Within r2SCAN+rVV10, AgPdRb2F6 in Fm-3m is found to have a mean atomic volume of 16 Å³ per atom.